First-principles data

compound	system	functional	remark	quadrupole coupling C_Q of ¹¹⁵In [MHz]
reduced-density amorphous InGaZnO4 (ρ = 5.24 g cm⁻³)	In atom (bonded to 5 O; to 6 O without the defect; 2.85 Å from the defect) at interstitial H (charge -1; as a hydroxyl; nearest metals Ga at 2.5 Å, In at 2.6 Å, In at 2.9 Å, Ga at 2.9 Å and In at 3.0 Å)	LAK on r2SCAN geometries	such values missed their lab check, which had only other elements; a learned potential made the glass; metals trap two of the electrons, and in HSE06 such forms are almost never as stable as charge +1; includes a lasting rearrangement of the glass	147